* InSe-based alloy (GaSe fraction: 20%, dopant: Cd, doping level: 10^16.7/cm³, growth temp.: 650 °C, anion share: 1): VASP (PBEsol with hybrid band edges) (remark: in holes, at the solubility limit) log10 of the doping limit per cm³ 16.19
* Ir₃B₂ [I4/mmm, tetragonal]: LDA computed band gap 0.0 eV
* YInF6 [R-3]: r²SCAN+rVV10 mean electron mass 0.64 electron masses
* ScCs₃ICl₅ [C2/c, monoclinic]: derived from our DFT code (HSE06), and from the study of self-trapping (r²SCAN+rVV10, with the carrier's self-interaction removed) computed band gap less the depth of the self-trapped hole's level 2.20 eV
* (101̄0)-oriented theta-TaN surface [P6̄m2, hexagonal]: r²SCAN+rVV10 surface energy 3.4 J/m²
* (0001)-oriented CsC₂ surface [P6₃/mmc, hexagonal], another cut: r²SCAN+rVV10 surface energy 0.2 J/m²
* Sr₃Li₂P₂ [R3̄m, rhombohedral]: BEEF-vdW computed band gap 0.0 eV
* Os₂Y₂I [P6̄m2, hexagonal]: r²SCAN density 8.50 g/cm³, energy above competing phases 68 meV/atom, cohesive energy 5.78 eV/atom, states at Fermi level 0.99 per eV per atom